First-principles data

magnesium cadmium mercury telluride Mg₂CdHg₂Te₅ (space group C222, no. 21) by r²SCAN -> electron effective mass 0.10 m_0
vanadium manganese bromide V₂MnBr₆ (space group C2/m, no. 12), two-dimensional structure, 1 ML by HSE (remark: not the ground state) -> electron effective mass 0.93 m_0
indium zirconium chloride In₂ZrCl₆ (space group C2/m, no. 12) by HSE -> electron effective mass 0.85 m_0
zirconium tin platinum selenide ZrSn₂PtSe₈ (space group C2, no. 5) by HSE -> electron effective mass 0.65 m_0
AgZnPS3O (space group P1) by GGA-PBEsol -> electron effective mass 0.29 m_0
silicon monoselenide (space group Cmc2₁, no. 36), two-dimensional structure, 1 ML by vdW-DF-cx -> electron effective mass 0.60 m_0
InGa2Al2Sb5 (space group Cm) by HISS (remark: doubtful) -> electron effective mass 0.17 m_0
cotunnite-type calcium hydride (space group Pnma, no. 62) by GGA-PBEsol -> electron effective mass 0.70 m_0